Calculated properties

crystal	space group	case	theory	specific surface energy [J m-2]
GeHfO<sub>3</sub>	R3m, #160	(11-20) face, 11.5 Å film	SevenNet-0 (machine-learned potential)	0.54